monoclinic ZrO₂, oxygen self-interstitial (Oᵢ), charge -1, spin 1/2, about C1 symmetry, nucleus: Zr with 8 O at 2.08 to 2.33 Å, 2.11 Å from the atom with the most spin | DD-PBE0 on HSE06 geometries (remark: this charge is never the stable one; the isotropic part lacks core polarization) | axial hyperfine parameter b of ⁹¹Zr (defined by A∥ = a + 2b) 0.34 MHz
monoclinic ordered Hf₀.₅Zr₀.₅O₂ (space group Pc), silicon on the hafnium site (SiHf), polar orthorhombic phase, Hf and Zr in alternate (001) planes, charge +1, spin 1/2, about C1 symmetry, nucleus: Zr with 7 O at 2.10 to 2.22 Å, 2.14 Å from the atom with the most spin | r2SCAN on HSE06 geometries (remark: the isotropic part lacks core polarization; in a test radical the isotropic part was over 25% off the all-electron value) | axial hyperfine parameter b of ⁹¹Zr (defined by A∥ = a + 2b) 0.49 MHz